Computed values

compound & symmetry & system & method & remark & WF [eV] \\
\hline
Ta2WTiC4 & I-4m2 & (100) surface, 8.8 Å film & r2SCAN & - & 3.67 \\
LuIrSn & P-62m & (10-10) surface, 12.9 Å film & optB88-vdW & - & 3.93 \\
SrFeRhAs2 (100) surface & No. 119 & d_slab = 7.9 Å & r2SCAN & - & 3.82 \\
VRh5 (010) surface & No. 65 & d_slab = 22.5 Å & rev-vdW-DF2 & - & 5.08 \\
Ag2Cu3Al & - & (001)-oriented slab, thickness t ≈ 13 Å (ordered-cell indices) & r2SCAN & - & 4.72 \\
Co5Si (110) surface & No. 123 & d_slab = 9.1 Å & PBEsol & - & 4.84 \\
ScPdAuZn & F-43m & (110) surface, 9.0 Å film & LDA & - & 4.08 \\
NiAs-type IrSn & P63/mmc & (010) surface, 10.3 Å film & PBEsol & - & 4.47 \\
NbPdTe2 & P21/c & sheet, 1 layer & rVV10 & - & 4.63 \\
Sc2NiGa & P4/mmm & (110) surface, 4.5 Å film & LDA & - & 3.77 \\
TiAl3-type VPt3 (100) surface & - & d_slab = 3.8 Å & LDA & doubtful & 5.70 \\
Fe2Ge & - & (10-10)-oriented slab, ≈11 Å thick, Fe → Pt substitution at the outermost Fe sites & BLYP & - & 4.60 \\
Hf2RuGe2 (100) surface & No. 127 & d_slab = 9.6 Å & HSE06 & - & 4.16 \\
IrRh2 & - & (001)-oriented slab, ≈11 Å thick, Ir → Pt substitution at the outermost Ir sites & rMS-RPBEl & - & 5.25 \\
Mn2Bi3 & R-3c & (0001) surface, 8.7 Å film & HSE06 & - & 3.89 \\
MgY2Cu2 (100) surface & No. 127 & d_slab = 7.6 Å & HISS+SOC & - & 3.32 \\
Ti4VPd3 & P4/mmm & (110) surface, 4.1 Å film & r2SCAN & - & 4.00 \\
Pt2B & - & (010) film, about 8 Å thick, with Pd for the outermost Pt & PBEsol & - & 4.59 \\
Hf6C3N2O (100) surface & No. 12 & d_slab = 6.8 Å & LDA & - & 2.95 \\
LiBa2RuO6 (110) surface & No. 225 & d_slab = 11.3 Å & r²SCAN+D3(BJ)-ATM & - & 5.06 \\
BaPt (11-20) surface & No. 194 & d_slab = 12.5 Å & optB86b-vdW & - & 2.74 \\
Mg8La & I4/mmm & (110) surface, 13.6 Å film & optB88-vdW & - & 3.47 \\
Mg8Pd2Sn3 & Cmmm & (100) surface, 13.0 Å film & OFR2 & - & 3.86 \\
V2Fe3Si (10-10) surface & No. 194 & d_slab = 8.0 Å & PBEsol & doubtful & 4.59 \\